crystal  symmetry  system  experiment  method  remark  result
Bi1 O6 Ru2  P-31m  V_{O}^{0} defect, 27-atom supercell, referenced to the pure elements  -  HSE  doubtful: it includes the strain energy of another functional's geometry  energy of formation 1.5 eV
Hf1 Sb4 Ta4  I4/m  -  -  r²SCAN  -  volumetric mass density 11.91 g/cm3; mean nearest-neighbour distance 2.816 angstrom; lattice parameter a 10.42 angstrom; lattice parameter c 3.564 angstrom; mean Hf–neighbor distance (12 nearest neighbors) 3.052 angstrom; mean Ta–neighbor distance (12 nearest neighbors) 3.094 angstrom
Au1 Ga1 Zr4(1 0 1) slab  P4/mcc  film 6.3 angstroms in thickness  -  GGA-PBEsol  -  γ_surf 1.8 J/m2
K2NaCdF6  I4/m  (100) surface, 9.0 Å film  -  PET-MAD-S 1.6 (machine-learned potential)  -  γ_surf 0.5 J/m2
Au5 Ga2 Ge2(1 0 0) slab  C2/m  film 10.7 angstroms in thickness  -  BEEF-vdW  -  E_vac − E_F 4.7 eV
Mo1 S3 Se1 Ti1  R3m  V_{Mo}^{0} defect, 24-atom supercell, referenced to the pure elements  -  rev-vdW-DF2  -  energy of formation 5.4 eV
Ag1 In1 Sn3  C2/m  -  -  SevenNet-0 (machine-learned potential)  without LO-TO splitting  maximum zone-center phonon frequency (no LO-TO splitting) 112 cm^-1
LaRuIn4  Pmma  (001) surface, 7.4 Å film  -  HSE  -  calculated bandgap 0.0 eV
Ge1 Ni1 Pt5 Si2  I-4m2  -  -  GGA-PBEsol  without LO-TO splitting  maximum zone-center phonon frequency (no LO-TO splitting) 407 cm^-1
Si2 Ta1  P3212  Pd_{Ta} defect, 1-in-9 replacement  -  r²SCAN+SOC  doubtful: the average over energy may be far from the value at the Fermi level itself, and can even change the other way  DOS within ~0.4 eV of E_F 0.283 states/eV per atom
delafossite CuGaO2  R-3m  -  a = 2.977, c = 17.171 Å (delafossite)  HSE  -  lattice parameter a 2.980 angstrom; lattice parameter c 17.14 angstrom
Ga8 Ge1  C2/m  Sn_{Ga} defect (next to 8 Ga and 1 Ge), 1-in-24 replacement  -  HSE  doubtful  substitution energy 0.3 eV